Calculated properties

missing C atom near the Al2O3/4H-SiC(0001) interface, site bound to 4 Si in 4H-SiC, 1.4 Å from interface 1, where its (0001) silicon face meets Al2O3; DFT-HSE06 (remark: one site in one model; the defect moves or rebonds away from this site); net spin moment, q = +3: 1 μB; shortest Si-Si distance across the vacancy in charge state +3: 3.14 Å; largest atomic Hirshfeld spin population, on Si, charge state +3: 0.52 μB
Al,Nb-codoped polar orthorhombic HfO2 (Pca2₁) with 6.25% Al and 6.25% Nb on the cation sites, (001) epitaxial film, biaxial strain of 0%, alloy modelled by one Hf28Al2Nb2O64 SQS, spatially uniform switching via a tetragonal structure; HSE06 on r2SCAN+rVV10 geometries (remark: not checked against measurements; the tetragonal structure is distorted); energy barrier for polarization reversal: 43.1 meV per formula unit
zincblende gallium monoarsenide (space group F-43m, No. 216), Fe interstitial defect (Fe_i), charge +2, spin 2, about C3v symmetry, nucleus: Ga with 4 As at 2.43 to 2.52 Å and 1 Fe at 3.00 Å, 3.0 Å from the atom with the most spin, mean of 3 alike; DD-PBE0 on HSE06 geometries; atomic spin population (Voronoi partitioning): -0.001 electrons
CH2_ad on the rhodium (111) facet already bearing Cp ligands at a surface density of 1.9 nm⁻², A = 1.57 nm²; r2SCAN+rVV10//rev-vdW-DF2 (remark: the same calculation in rev-vdW-DF2 missed its lab check on clean surfaces; the slab's lower magnetic state isn't used; the clean surface's cell may differ in width); weakening of adsorption relative to the clean surface (positive if weaker): 0.11 eV
alpha-Al2O3 (space group R-3c), Ca on Al's site next to a vacancy of O, charge 0, spin 1/2, about C1 symmetry, nucleus: Al with 5 O at 1.83 to 1.96 Å, with the most spin; r2SCAN on HSE06 geometries (remark: the isotropic part lacks core polarization); isotropic component of the aluminum-27 hyperfine interaction: 248 MHz; ²⁷Al dipolar hyperfine coupling b (A∥ = a_iso + 2b): 19.0 MHz
gaseous SiF3(dmp), name: (3-dimethylaminopropyl)trifluorosilane; binary-encounter-Bethe (BEB) theory on G0W0 levels//ωB97X-D3(BJ) (remark: not checked against measurements); total electron ionization cross section at 12 eV: 0.186 Å²; total electron ionization cross section at 15 eV: 1.31 Å²; total electron ionization cross section at 20 eV: 5.37 Å²; total electron ionization cross section at 30 eV: 12.5 Å²; total electron ionization cross section at 50 eV: 19.1 Å²; total electron ionization cross section at 70 eV: 21.2 Å²
gas-phase oxidative addition Rh(EtCp) + HBr → RhH(EtCp)Br; ωB97M-V//ωB97X-D3(BJ) (remark: this method missed its lab check on transition metals' reaction enthalpies); H(products) − H(reactants) at 298 K: -209.2 kJ/mol; molar Gibbs energy change on reaction at 100 °C and a pressure of 1 bar: -148.1 kJ/mol; molar Gibbs energy change on reaction at 200 °C and a pressure of 1 bar: -131.2 kJ/mol; molar Gibbs energy change on reaction at 300 °C and a pressure of 1 bar: -114.3 kJ/mol; molar Gibbs energy change on reaction at 400 °C and a pressure of 1 bar: -97.5 kJ/mol
tungsten monocarbide (space group P-6m2, No. 187), Ti randomly substituted for W, W-site fraction 24%, overall site fraction 11.8/100; r2SCAN on PBEsol geometries; rough proportion of the projected density of states (PDOS) at the Fermi energy due to tungsten: 59 %; rough proportion of the projected density of states (PDOS) at the Fermi energy due to carbon: 13 %; rough proportion of the projected density of states (PDOS) at the Fermi energy due to titanium: 28 %
Pca2₁ ZrO2 with 6.25% Ce on the cation sites, (001) epitaxial film, biaxial strain of +2%, alloy modelled by one Zr30Ce2O64 SQS, spatially uniform switching via a tetragonal structure; r2SCAN+rVV10 (remark: the tetragonal structure is no minimum here, so the path may pass by others); volume per cation at the transition state: 35.43 Å^3; calculated bandgap energy (at the transition state): 2.56 eV
a-In–Ga–Zn–O with cation ratio In:Ga:Zn = 1:4:1, Ga atom (bonded to 4 O; 2.70 Å from the defect) at an O vacancy holding one H (charge -1; as H on metal; the missing O was bonded to 2 Ga and 1 Zn; nearest metals Ga at 1.3 Å, Ga at 1.7 Å, Zn at 2.1 Å, Ga at 3.0 Å and Ga at 3.5 Å); LAK on r2SCAN geometries (remark: such values missed their lab check; a learned potential made the glass; metals trap two of the electrons, and in HSE06 such forms are almost never as stable as charge +1; the sign means little, as η is near 1); C_Q(⁷¹Ga): 16.2 MHz
Sn-substituted 2H-MoS2 (P63/mmc, 4.17% of Mo replaced, N_Sn = 7.7×10²⁰ cm⁻³), bulk layered crystal, periodic neutral dopants, undoped r2SCAN+rVV10 lattice, site symmetry mm2, no SOC; LAK on r2SCAN+rVV10 geometries (remark: not checked against measurements; another form is close in energy, and other methods may prefer it; one dopant per cell can't show mixed charge states); number of itinerant carriers in the host bands per dopant: 0.00
m-zirconium(IV) oxide, Mn substituting for Zr (MnZr), spin magnetic moments of 4 and 5 μB in charge states -1 and -2, respectively; HISS (remark: the host also self-traps holes; such values missed their lab check); photoluminescence linewidth at 0 K for recombination of a valence-band hole with the defect in charge state -2: 0.54 eV
AlAs (F-43m) with Be replacing 3.12% of the Al atoms (6.8×10²⁰ cm⁻³), periodic dopants in charge state q = 0, undoped lattice parameters from r2SCAN, w/o SOC; DFT-r2SCAN (remark: not checked against measurements); valence-band shift ΔEv relative to the undoped crystal, aligned at the host cores: 0.083 eV; spectral weight retained by the valence band edge: 99 %; Be character of the VBM: 0.9 %; shift of the conduction band minimum on doping, referenced to the host atomic cores: 0.067 eV; Bloch character retained by the conduction band edge: 100 %; Be-projected weight of the conduction-band edge: 0.9 %
transport of a substitutional Zr atom with an accompanying vacancy on the Ru sublattice along the Σ3 (111)[1-10] symmetric tilt grain boundary of CsCl-prototype RuAl; DFT-r2SCAN (remark: not checked against measurements; the defect's lowest form includes an antisite, and might come apart); [1-10] migration barrier: 3.06 eV; [11-2] migration barrier: 3.06 eV; minimum migration barrier over directions, relative to the bulk value: 0.54 eV; migration barrier in the easiest direction minus the bulk's, plus the segregation energy: -0.85 eV
wurtzite ZnO with 16.7% Li and 16.7% Sc on the cation sublattice, σ = 0, Zn32Li8Sc8O48 SQS (one configuration), lowest path found for P reversal of 48 f.u., no constraint on the path; r2SCAN+rVV10; volume per cation at the transition state: 22.70 Å^3; c/a ratio at the saddle point: 1.283; calculated bandgap energy (at the transition state): 1.56 eV
divanadium nitride (space group P-31m, No. 162), Ag diffusing by the vacancy mechanism, replacing vanadium, with a vanadium-site vacancy as its partner; optB86b-vdW on r2SCAN geometries (remark: not checked against measurements); vacancy–solute binding energy, positive for attraction: 0.56 eV